First-principles data

DFT (PBEsol) run on Zr impurity at the (11-24) symmetric tilt boundary with [1-100] tilt axis in hexagonal close-packed Ru, 1 solute atom per 0.65 nm² (remark: the same calculation in r2SCAN missed its lab check) finished: solute binding energy at the most stable site relative to a substitutional site in bulk Ru, negative if bound = -1.20 eV